Computed values

Compound; Space group; Case; Method; Remark; Result
TiCu3Ni2; R3m, No. 160; -; DFT-r2SCAN; -; bulk modulus 180 GPa
B20 RuSi; -; tungsten dopant on a ruthenium site, 1 out of 16; DFT-PBEsol; doubtful; "net μ_spin per cell 0.226 μB; largest single-site spin moment (m_max) 0.042 μB"
4H-Ge; -; substitutional bromine dopant (site 2 of 2), 1 out of 32; DFT-HSE06; doubtful: the cell, or its vacuum, may be too small for this result; calculated largest energy gap near the Fermi level 0.583 eV
HgZn2S3; Fdd2, No. 43; -; PBEsol+D3(BJ); doubtful: it includes the strain energy of another functional's geometry; E_f -0.7 eV/atom